Computed values

crystal & symmetry & functional & result \\
\hline
K$_{6}$PaO$_{6}$ & #148 & DFT-r2SCAN & effective mass of conduction electrons within the a–b plane 18 m_0; c-axis electron effective mass 29 m_0 \\
K2CoTiS4 & Fddd & r2SCAN+rVV10 & electron effective mass along a 0.73 m_0 \\
K$_{2}$NiF$_{5}$ & #123 & r2SCAN+U & effective mass of conduction electrons within the a–b plane 27 m_0 \\
BaZn$_{2}$As$_{2}$ & #70 & r2SCAN+rVV10 & electron effective mass along a 0.15 m_0; conduction-band effective mass along b 0.44 m_0; c-axis electron effective mass 0.94 m_0 \\
Rb$_{2}$BaNb$_{2}$O$_{7}$ & #12 & DFT-r2SCAN & electron effective mass along a 0.38 m_0; conduction-band effective mass along b 0.44 m_0 \\
CsBeVTe$_{3}$ & #11 & r2SCAN+rVV10 & effective electron mass at 9° to the [101] direction 3.0 m_0; conduction-band effective mass along b 3.1 m_0; effective electron mass at 11° to the [10−1] direction 6.6 m_0 \\
Cs$_{2}$Rb$_{2}$RhO$_{4}$ & #12 & DFT-r2SCAN & conduction-band effective mass along b 4.2 m_0; c-axis electron effective mass 5.8 m_0 \\
NaMnZr2F11 & C2/m & r2SCAN+U & c-axis electron effective mass 2.1 m_0 \\
Ba$_{2}$AgUO$_{6}$ & #12 & DFT-r2SCAN & c-axis electron effective mass 3.9 m_0; conduction-band effective mass along b 30 m_0 \\
C$_{6}$H$_{3}$Li$_{2}$N$_{3}$O$_{7}$ & #4 & r2SCAN+rVV10 & electron effective mass m$_{e}$* at 23° from a 2.2 m_0; effective electron mass at 11° to the [101] direction 4.8 m_0 \\
HfTeS$_{4}$ & #12 & r2SCAN+rVV10 & conduction-band effective mass along b 0.20 m_0; electron mass 14° off the c-axis 0.45 m_0; electron effective mass m* along a direction tilted 14° from the reciprocal axis a* 3.8 m_0 \\
K$_{3}$LaNd$_{2}$O$_{6}$ & #12 & DFT-r2SCAN & electron mass 20° off the c-axis 0.70 m_0; conduction-band effective mass along b 0.75 m_0; effective electron mass at 9° to the [101] direction 0.83 m_0 \\
Rb$_{3}$TlU$_{2}$Te$_{6}$ & #12 & r2SCAN+rVV10 & conduction-band effective mass along b 26 m_0; electron effective mass m* along a direction tilted 18° from the reciprocal axis a* 37 m_0 \\
Fr2SrNb2O7 & C2/m & DFT-r2SCAN & electron effective mass along a 0.39 m_0; conduction-band effective mass along b 0.44 m_0 \\
BaSr$_{2}$CaSb$_{2}$O & #107 & r2SCAN+rVV10 & effective mass of conduction electrons within the a–b plane 0.19 m_0; c-axis electron effective mass 1.0 m_0 \\
Ag$_{4}$Mo$_{5}$O$_{17}$ & #2 & DFT-r2SCAN & effective electron mass at 11° to the [01−1] direction 2.2 m_0; effective electron mass at 3° to the [011] direction 5.7 m_0; electron effective mass m* along a direction tilted 3° from the reciprocal axis a* 34 m_0 \\
Tl$_{2}$AgBrCl$_{3}$ & #38 & r2SCAN+rVV10 & conduction-band effective mass along b 2.2 m_0; c-axis electron effective mass 4.3 m_0 \\
Y$_{2}$Ag$_{3}$BiS$_{6}$ & #12 & DFT-r2SCAN & conduction-band effective mass along b 0.21 m_0; electron mass 8° off the c-axis 1.1 m_0; electron effective mass m* along a direction tilted 8° from the reciprocal axis a* 6.8 m_0 \\
C$_{17}$H$_{14}$BrFO$_{2}$S & #2 & r2SCAN+rVV10 & effective electron mass at 7° to the [111] direction 2.9 m_0; effective electron mass at 18° to the [1−10] direction 4.0 m_0; effective electron mass at 6° to the [11−1] direction 7.2 m_0 \\
TlPbO$_{2}$Br & #11 & r2SCAN+rVV10 & electron effective mass m$_{e}$* at 3° from a 1.1 m_0; conduction-band effective mass along b 1.4 m_0; conduction-band effective mass at 3° from the normal to the (001) plane 3.0 m_0 \\
Mn$_{6}$O$_{5}$F$_{7}$ & #1 & r2SCAN+U & conduction-band effective mass along the [1−10] axis 1.4 m_0; effective electron mass at 10° to the [110] direction 18 m_0 \\
Ca$_{4}$Mn$_{4}$O$_{11}$ & #4 & r2SCAN+U & electron effective mass along a 0.62 m_0; c-axis electron effective mass 2.1 m_0; conduction-band effective mass along b 2.3 m_0 \\
Cs$_{3}$FeSe$_{3}$ & #64 & r2SCAN+rVV10 & conduction-band effective mass along b 14 m_0 \\
NiSbO$_{2}$ & #20 & r2SCAN+U & electron effective mass along a 0.14 m_0; c-axis electron effective mass 0.34 m_0; conduction-band effective mass along b 0.64 m_0 \\